compound, symmetry, method, remark, D(E) averaged from about 0.2 eV below to about 0.2 eV above E_F [states/eV per atom], Fermi-surface average of v_F [10⁵ m/s], spin polarisation of the electronic states near the Fermi level [%], largest single-site spin moment (m_max) [μB]
TiMn₂Cd, No. 123, WC, doubtful, 0.788, 2.277, -80.13, 2.390